formula  symmetry  case  method  remark  result
InGaAlP3  P3m1  -0.75% uniaxial strain along [1-100]  PET-OMAD-S (machine-learned potential)  -  lowest optical phonon at the zone centre (negative if imaginary) 53.01 cm⁻¹
Zn₃Ag₃AsP₂  P-6  -  DFT (PBEsol)  -  density of states within about 0.2 eV of the Fermi level 0.291 states/eV per atom
LaTiNO₂  Pmma  -  DFT (r2SCAN)  -  computed band gap 1.13 eV
Ga3AlO6  Cm  -1.5% uniaxial strain along [001]  DFT (PBEsol)  -  energy relative to the unstrained cell 1.779 meV/atom; uniaxial stress, positive in tension -3.481 GPa
Au₂BiAsO₈  C2  uniaxial strain ∥ [100]: +3%  DFT (PBE)  -  energy relative to the unstrained cell 1.646 meV/atom; uniaxial stress, positive in tension 1.032 GPa
SnGeSi₆  Cm  67% unlike-species pairs, Cm ordering  optB86b-vdW  doubtful: it includes the strain energy of another functional's geometry  energy relative to the P-42m order -5.624 meV/atom
W₂CoNi  P4/mmm  -  DFT (PBEsol)  not the ground state  volume 13.0 Å³/atom
CsPbI₃  P4/mbm  constrained to the CsSnI₃ lattice  LAK  -  mean electron mass 0.20 m_e
AlB2-type ScB₂  -  uniaxial strain ∥ [1-100]: -1%  DFT (PBE)  without LO-TO splitting  top optical phonon 800 cm-1
In₂GeSiO₇  Cm  -  SCAN  doubtful  hole mass (harmonic mean over directions) 1.828 m_e
As₄Se₃S₃  -  2D form, ε = +2% along the shortest lattice translation, zero transverse strain  hybrid DFT (HSE06)  doubtful  ionization energy 6.29 eV
YAl₄BN₆  P3m1  at 12 GPa  DFT (PBE)  -  change in volume -5.954 %
TiMo  R-3m  at 6 GPa  DFT (r2SCAN)  -  lattice constant a 3.005 Å; lattice constant c 12.02 Å; density 7.622 g/cm³; mean distance to the nearest neighbour 2.650 Å; shortest distance from Mo to its first shell of neighbours 2.650 Å; longest distance from Mo to its first shell of neighbours 3.005 Å
Sc6VTe2  P-62m  -  MACE-MPA-0 (machine-learned potential)  -  lowest optical phonon at the zone centre (negative if imaginary) 77.20 cm⁻¹
rocksalt PbSe  Fm-3m  (001) in-plane biaxial strain of +0.8%  PW91  -  lowest optical phonon at the zone centre (negative if imaginary) 23.87 cm⁻¹
Ga₂CS  P3m1  -  DFT (PBEsol)  -  energy of formation -0.03 eV/atom
Pb₂STe  Pmm2  (100) in-plane biaxial strain of -3%  DFT (PBEsol)  -  energy relative to the unstrained cell 13.24 meV/atom; mean in-plane stress, positive in tension -2.301 GPa
AuBi  P4/mmm  -  SevenNet-l3i5 (machine-learned potential)  -  volume 24.5 Å³/atom
MgCdZnSe₃  P3m1  -  GW (G₀W₀@PBEsol)  -  computed smallest direct gap 1.846 eV
Ga₂AlP₃  P3m1  -  DFT (PBEsol)  -  computed smallest direct gap 1.880 eV
K₆Cl₅Br  Cmmm  -  PET-OMAD-S (machine-learned potential)  without LO-TO splitting  top optical phonon 182 cm-1
Pb₂SnSe₃  P-3m1  at 2 GPa  PET-OMAD-S (machine-learned potential)  -  lowest optical phonon at the zone centre (negative if imaginary) 50.05 cm⁻¹
SnGe  I-4m2  (110) in-plane biaxial strain of +1%  DFT (PBE)  -  volume 24.1 Å³/atom
Hf₃TiO₈  P-43m  -  revPBE  -  mean electron mass 2.24 m_e